First-principles data

1. monoclinic MnV3Al2B4 [No. 8]: LDA (remark: doubtful: it includes the strain energy of another functional's geometry) ΔE_f -0.60 eV/atom
2. monoclinic Ga3AlAs3Sb [No. 8]: MACE-MPA-0 (machine-learned potential) ΔE_f -0.31 eV/atom
3. Ru3PtO8 [Cmmm]: PBE (remark: doubtful: it includes the strain energy of another functional's geometry) ΔE_f -0.86 eV/atom
4. monoclinic ordered Sn0.25Si0.75S2 [No. 5]: PBE ΔE_f -0.56 eV/atom
5. MnAu2Al [Fm-3m]: PBE (remark: doubtful: it includes the strain energy of another functional's geometry) ΔE_f -0.29 eV/atom
6. monoclinic Au2P3 [No. 12]: PBEsol ΔE_f -0.12 eV/atom [lab value: formation enthalpy -97.5 kJ/mol (298 K, relative to white phosphorus)]
7. trigonal Al4TeSSe2 [No. 156]: r²SCAN+D4 ΔE_f -0.74 eV/atom
8. orthorhombic Li4Ag4S3O [No. 44]: PBE ΔE_f -0.74 eV/atom